Calculated properties

At the DFT-PBEsol level, Ta7Ni (space group P4/mmm) shows a calculated band gap Eg of 0.00 eV.
According to DFT-r2SCAN, In4NP2As (space group R3m) (at 8 GPa) has a unit cell dimension a of 3.920 angstrom, a length of lattice vector c of 39.06 angstrom, a density ρ of 5.849 g/cm3, a nearest-neighbor distance averaged over all atoms of 2.361 angstrom, a shortest center-to-vertex distance in the In coordination polyhedron of 2.136 angstrom and a longest In–neighbour distance in the first coordination sphere of 2.555 angstrom.
According to DFT-r2SCAN, Zr4CP3 (space group Pm-3m) has a calculated band gap Eg of 0.00 eV.
At the DFT-r2SCAN level, CuSi2P3 (space group Imm2) shows a unit cell dimension a of 3.678 angstrom, a unit-cell edge length b of 11.02 angstrom, a length of lattice vector c of 5.270 angstrom, a density ρ of 3.306 g/cm3, a nearest-neighbor distance averaged over all atoms of 2.234 angstrom and a shortest center-to-vertex distance in the Cu coordination polyhedron of 2.258 angstrom.
According to DFT-PBEsol, Sr2Ru2NiIrAs4 (space group C222) (-3.6% biaxial strain in the (010) plane) has a DOS within ~0.2 eV of EF of 0.472 states/eV per atom, a strain-induced change in total energy of 25.02 meV/atom and an average in-plane normal stress (+ tensile, − compressive) of -6.160 GPa.
At the SevenNet-0 (machine-learned potential) level, Sc2MgSiO6 (space group R3) (remark: without LO-TO splitting) shows a highest-frequency Γ mode without LO–TO splitting of 698 1/cm.
At the DFT (LDA) level, AgAuCaBa (space group F-43m) shows an atomic volume of 26.4 A^3/atom.
At the PET-MAD-S 1.6 (machine-learned potential) level, Sc4CS3 (space group Cmmm) shows an atomic volume of 16.6 A^3/atom.
According to DFT-HSE06, PtWHfS6 (space group P3m1) (remark: doubtful: it includes the strain energy of another functional's geometry) has an E_f of -0.83 eV per atom.
At the PET-OMat-S (machine-learned potential) level, VCu (space group P4/mmm) shows an E_f of 0.12 eV per atom.
According to DFT-PBEsol, MoCo3Al2 (space group P4/mmm) has a DOS within ~0.4 eV of EF of 0.572 states/eV per atom and a highest phonon frequency at q = 0 for the cell used in the calculation of 424.7 1/cm.
At the DFT-PBEsol level, Mg3ZnSeTe3 (space group Pmm2) shows a CBM effective mass of 0.17 m0.